* AlGaIn₂S₆ (R3, rhombohedral), R3 site ordering, fraction of unlike pairs = 50%: DFT-LDA (remark: doubtful: it includes the strain energy of another functional's geometry) energy relative to the R3 order with 25% unlike pairs 9.465 meV/atom